When Fe5Si3 (P63/mcm) is measured, the ordered moment is 1.05 μB (Mn5Si3 type, for Fe, one of two inequivalent Fe sites). HSE06 hybrid DFT gives Fe$_{5}$Si$_{3}$ in P6$_{3}$/mcm, #193 a density of states within about 0.4 eV of the Fermi level of 0.261 states/eV per atom, a spin polarisation near the Fermi level of -24.68 % and a largest spin moment on one atom of 2.639 μB. rVV10 predicts that a 2D sheet of PtTeCl$_{2}$ in P$\bar{1}$, #2 (layer number N = 1) has a mean electron effective mass of 0.91 m_e. PET-OMAD-S+D3(BJ) (machine-learned potential) gives a 2D sheet of Sc$_{2}$Sb$_{2}$Se$_{3}$Te$_{3}$ in Cm, #8 (3-layer stack) a cleavage energy of 0.8 J/m2. MACE-MPA-0 (machine-learned potential) predicts that AlHgSCl in P3m1, #156 has a volume of 31 Å³/atom. DFT (PBEsol) predicts that C replacing N (site 1 of 3) in ScYN$_{2}$ in C2, #5 (substituted fraction x = 1/24) has a substitution energy of 4.1 eV. HSE12s gives the (11-20) surface of ZrHgS2 in R-3m (7.2 Å film) an electron affinity of 4.3 eV. optPBE-vdW gives a neutral Y antisite on the Zn site in Zn$_{2}$RuY in I4/mmm, #139 (calculated in a cell of 32 atoms) a density of states within about 0.4 eV of the Fermi level of 0.410 states/eV per atom. DFT (PBEsol) predicts that a neutral Li interstitial in Ba2SrNBi in P4/mmm (30-atom cell, from the pure elements) (remark: doubtful) has a formation energy of 0.7 eV. DFT (PBEsol) predicts that a neutral Hf vacancy (site 3 of 3) in Hf3Zr2C3N2 in P1 (30-atom cell) has a density of states within about 0.4 eV of the Fermi level of 0.241 states/eV per atom. r2SCAN meta-GGA gives Mo$_{5}$Nb$_{3}$CN$_{7}$ in Pm, #6 a lattice constant a of 4.993 Å, a lattice constant b of 2.891 Å and a lattice constant c of 11.47 Å. rMS-RPBEl predicts that a neutral C monovacancy (site 1 of 4) in SnSi$_{3}$C$_{2}$Ge$_{2}$ in P3m1, #156 (48-atom supercell, referenced to the pure elements) (remark: doubtful: it includes the strain energy of another functional's geometry) has a formation energy of 0.2 eV. r2SCAN meta-GGA gives MnCo in Pm$\bar{3}$m, #221 a volume of 11 Å³/atom.